PBEsol predicts that ZrTiV2N4 (Pmmm, orthorhombic) has a D(E) averaged from about 0.2 eV below to about 0.2 eV above E_F of 0.642 states/eV per atom, a Hill shear modulus of 170.9 GPa, a Young's modulus (Voigt–Reuss–Hill average) of 429.0 GPa, a ν_VRH of 0.255, a v_L (polycrystal) of 9.003 km s⁻¹ and a speed of sound (shear waves, polycrystal) of 5.163 km s⁻¹.

OFR2 predicts that Mn2N (P63/mmc) has a cell volume per atom of 8.6 Å³ per atom.

HSE06 gives Al2PSb (R3m, rhombohedral) (+1.2% isotropic strain within the (0001) plane) a computed band-gap energy of 1.01 eV.

PBEsol predicts that AgLa2Y (P4/mmm, tetragonal) (remark: doubtful) has a mean Fermi speed of 2.969 10⁵ m/s.

optB88-vdW gives SrHfO3 (strontium hafnium oxide) (Cmcm, orthorhombic) (+1.5% isotropic strain within the (001) plane) an E(ε) − E(0) of 5.511 meV/atom and an avg. in-plane stress (+ = tension) of 4.192 GPa.

r2SCAN predicts that Cs3RbAu2P2 (Pm, monoclinic) has a lowest ω_opt(Γ) (< 0 if imaginary) of 30.19 cm⁻¹.

PBEsol predicts that Ca2HgNAs (P4/mmm, tetragonal) (cell parameters taken from Ca2HgNSb) has a mean NN distance of 2.534 Å and an avg. NN distance at the As site (12 neighbors) of 3.347 Å.

LDA gives TaNb2Si2 (P4/mbm, tetragonal) a D(E) averaged from about 0.2 eV below to about 0.2 eV above E_F of 0.622 states/eV per atom.

PET-MAD-S 1.6 (machine-learned potential) predicts that SrTiV2O8 (P-3m1) (remark: without LO-TO splitting) has a highest phonon wavenumber at q = 0 (without LO–TO splitting) of 957 cm⁻¹.

PBEsol predicts that NiPtPb2 (P-3m1, trigonal) has a D(E) averaged from about 0.2 eV below to about 0.2 eV above E_F of 0.480 states/eV per atom, a mean Fermi speed of 7.928 10⁵ m/s, a Hill shear modulus of 40.21 GPa, a Young's modulus (Voigt–Reuss–Hill average) of 107.4 GPa, an elastic stiffness c11 of 143.1 GPa and an elastic stiffness c12 of 86.33 GPa.

PET-MAD-S 1.6 (machine-learned potential) predicts that half-Heusler ZrRuTe has a Hill shear modulus of 51.18 GPa, a Young's modulus (Voigt–Reuss–Hill average) of 137.0 GPa, an elastic stiffness c11 of 225.2 GPa, an elastic stiffness c12 of 99.72 GPa, an elastic stiffness c44 of 44.65 GPa and a ν_VRH of 0.339.

vdW-DF-cx predicts that KRbLi2Cd2O4 (Cm) has a m_e* of 0.28 m₀.

HSE06 gives K2PdO3 (C2/m, monoclinic) a unit-cell parameter a of 5.672 Å, a lattice parameter b of 9.827 Å, a c-axis length of 6.316 Å, a ρ_calc of 4.617 g cm⁻³, a mean NN distance of 2.216 Å and a lattice parameter β (conventional cell) of 108.1 degrees. Experimentally, K2PdO3 (orthorhombic) has a density of 3.6 g/cm³ (single crystal, X-ray density, X-ray diffraction).

rVV10 gives Sn2PtS4Se2 (C2/m, monoclinic) (-1% isotropic strain within the (100) plane) a computed minimum direct band gap of 0.821 eV.

r²SCAN-L gives MgInZr8Ag2 (I4/mmm, tetragonal) (remark: doubtful: it includes the strain energy of another functional's geometry) a formation energy of -0.11 eV per atom.

HSE06 gives Ba2SrCd2 (P-3m1) (on the lattice of Ba2SrIn2) a D(E) averaged from about 0.2 eV below to about 0.2 eV above E_F of 1.000 states/eV per atom.